First-principles data

The (010) surface of YSc5S6 (C2/m) (16.5-Å-thick slab) was studied in HISS+SOC (remark: doubtful: it includes the strain energy of another functional's geometry), where its E_surf equals 1.02 J m⁻².

Within r2SCAN+D3(BJ), a neutral Nb antisite on the Te site in NbTeBr3 (P2/c) (calculated in a cell of 40 atoms) is found to have an average outward breathing displacement of the defect's nearest neighbours of -0.075 Å and a largest displacement magnitude among host-lattice atoms of 0.790 Å.

Within HISS, a two-dimensional structure of Re2SSeTe2 (P-1) (2 monolayers) is found to have an electron band mass of 1.72 mₑ.

Within PBEsol, the (001) surface of LaTiO3 (C2/m) (11.7 Å film) is found to have a conduction band minimum below the vacuum level of 2.52 eV.